Simulation summary

Task: estimate the DFT-r2SCAN result for monoclinic Al3C2NTi6 (Cm) (-1.2% biaxial strain in the (010) plane) (remark: without LO-TO splitting).
Answer: highest zone-center phonon frequency 705 cm-1